First-principles data

* amorphous In-Zn oxide (In:Zn = 1:3), O atom (bonded to 4 Zn; 3.92 Å from the defect) at interstitial H (charge -1; as a hydroxyl; nearest metals Zn at 2.2 Å, Zn at 2.3 Å, Zn at 2.4 Å, Zn at 2.6 Å and In at 2.8 Å): HSE06 on r²SCAN geometries (remark: such values missed their lab check; a learned potential made the glass; it may ionize in a larger cell; metals trap two of the electrons, and in HSE06 such forms are almost never as stable as charge +1) ¹⁷O quadrupolar coupling constant C_Q -2.14 MHz
* amorphous InGaZnO₄ cooled from the melt at 270 K/ps, O atom (bonded to 2 In and 2 Zn; 3.92 Å from the defect) at interstitial H (charge -1; as H on metal; nearest metals Ga at 1.7 Å, Ga at 1.8 Å, Ga at 2.5 Å, In at 2.8 Å and Ga at 3.2 Å): HSE06 on r²SCAN geometries (remark: such values missed their lab check; a learned potential made the glass; usually not the lowest form at this charge; includes a lasting rearrangement of the glass; the sign means little, as η is near 1) ¹⁷O quadrupolar coupling constant C_Q 2.29 MHz
* non-crystalline In–Ga–Zn oxide with [In]:[Ga]:[Zn] = 5:1:6, O atom (bonded to 2 In and 1 Zn; to 2 In and 2 Zn without the defect; 2.91 Å from the defect) at an O vacancy (charge 0; the missing O was bonded to 2 In and 1 Ga; nearest metals Ga at 1.5 Å, In at 1.8 Å, Zn at 3.2 Å, In at 3.3 Å and Zn at 3.4 Å): LAK on r²SCAN geometries (remark: such values missed their lab check; a learned potential made the glass; includes a lasting rearrangement of the glass) ¹⁷O quadrupolar coupling constant C_Q 3.62 MHz
* amorphous In-Ga-Zn oxide (In:Ga:Zn = 2:1:3), O atom (bonded to 1 In and 3 Zn; 3.36 Å from the defect) at interstitial H (charge +1; as a hydroxyl; nearest metals In at 2.3 Å, Zn at 2.5 Å, In at 2.6 Å, Zn at 3.0 Å and In at 3.1 Å): LAK on r²SCAN geometries (remark: such values missed their lab check; a learned potential made the glass) ¹⁷O quadrupolar coupling constant C_Q 1.79 MHz
* amorphous In-Ga-Zn oxide (In:Ga:Zn = 1:3:2), O atom (bonded to 1 In, 1 Ga and 1 Zn; 2.95 Å from the defect) at an O vacancy holding one H (charge -1; as H on metal; the missing O was bonded to 2 In and 1 Ga; nearest metals Ga at 1.8 Å, In at 1.8 Å, In at 2.0 Å, Ga at 3.2 Å and Ga at 3.2 Å): HSE06 on r²SCAN geometries (remark: such values missed their lab check; a learned potential made the glass; it may ionize in a larger cell; metals trap two of the electrons, and in HSE06 such forms are almost never as stable as charge +1) ¹⁷O quadrupolar coupling constant C_Q 4.81 MHz
* non-crystalline In–Ga–Zn oxide with [In]:[Ga]:[Zn] = 1:1:4, O atom (bonded to 2 In, 1 Ga and 1 Zn; 2.78 Å from the defect) at an O vacancy holding one H (charge +1; as H on metal; the missing O was bonded to 1 Ga and 3 Zn; nearest metals Ga at 1.7 Å, Zn at 1.9 Å, Zn at 2.5 Å, Zn at 2.6 Å and Zn at 3.2 Å): LAK on r²SCAN geometries (remark: such values missed their lab check; a learned potential made the glass; includes a lasting rearrangement of the glass) ¹⁷O quadrupolar coupling constant C_Q -1.75 MHz
* amorphous In-Zn oxide (In:Zn = 2:1), O atom (bonded to 4 In; 2.85 Å from the defect) at an O vacancy holding one H (charge +1; as H on metal; the missing O was bonded to 3 In; nearest metals In at 1.8 Å, In at 2.1 Å, In at 3.5 Å, In at 3.6 Å and In at 3.6 Å): HSE06 on r²SCAN geometries (remark: such values missed their lab check; a learned potential made the glass; includes a lasting rearrangement of the glass) ¹⁷O quadrupolar coupling constant C_Q 3.02 MHz
* non-crystalline In–Ga–Zn oxide with [In]:[Ga]:[Zn] = 3:1:2, O atom (bonded to 1 In, 1 Ga and 1 Zn; 3.53 Å from the defect) at interstitial H (charge +1; as a hydroxyl; nearest metals Zn at 2.4 Å, In at 2.5 Å, In at 2.7 Å, Ga at 3.0 Å and In at 3.0 Å): LAK on r²SCAN geometries (remark: such values missed their lab check; a learned potential made the glass) ¹⁷O quadrupolar coupling constant C_Q 4.38 MHz
* non-crystalline In–Ga–Zn oxide with [In]:[Ga]:[Zn] = 10:1:1, O atom (bonded to 4 In; 3.09 Å from the defect) at interstitial H (charge +1; as a hydroxyl; nearest metals In at 2.6 Å, In at 2.7 Å, In at 2.8 Å, Ga at 3.0 Å and In at 3.2 Å): HSE06 on r²SCAN geometries (remark: such values missed their lab check; a learned potential made the glass) ¹⁷O quadrupolar coupling constant C_Q 2.34 MHz
* non-crystalline In–Ga–Zn oxide with [In]:[Ga]:[Zn] = 2:1:2, O atom (bonded to 2 In and 2 Zn; 3.07 Å from the defect) at an O vacancy (charge 0; the missing O was bonded to 2 In and 2 Zn; nearest metals Zn at 1.8 Å, In at 1.9 Å, Zn at 2.2 Å, In at 2.5 Å and In at 2.9 Å): LAK on r²SCAN geometries (remark: such values missed their lab check; a learned potential made the glass; it may ionize in a larger cell) ¹⁷O quadrupolar coupling constant C_Q 2.89 MHz
* non-crystalline In–Ga–Zn oxide with [In]:[Ga]:[Zn] = 1:1:2, O atom (bonded to 2 In and 1 Zn; to 2 In and 2 Zn without the defect; 3.64 Å from the defect) at an O vacancy (charge +2; the missing O was bonded to 2 Ga and 1 Zn; nearest metals Ga at 1.7 Å, Zn at 1.9 Å, Ga at 1.9 Å, Zn at 3.3 Å and In at 3.3 Å): HSE06 on r²SCAN geometries (remark: such values missed their lab check; a learned potential made the glass; the structure isn't a minimum in HSE06; includes a lasting rearrangement of the glass) ¹⁷O quadrupolar coupling constant C_Q 4.09 MHz
* non-crystalline In–Ga–Zn oxide with [In]:[Ga]:[Zn] = 1:2:1, O atom (bonded to 1 In, 2 Ga and 1 Zn; 3.71 Å from the defect) at an O vacancy holding one H (charge -1; as H on metal; the missing O was bonded to 1 In, 2 Ga and 1 Zn; nearest metals Ga at 1.8 Å, In at 2.0 Å, In at 2.2 Å, Zn at 2.5 Å and In at 3.2 Å): HSE06 on r²SCAN geometries (remark: such values missed their lab check; a learned potential made the glass; the structure isn't a minimum in HSE06; metals trap two of the electrons, and in HSE06 such forms are almost never as stable as charge +1) ¹⁷O quadrupolar coupling constant C_Q 4.30 MHz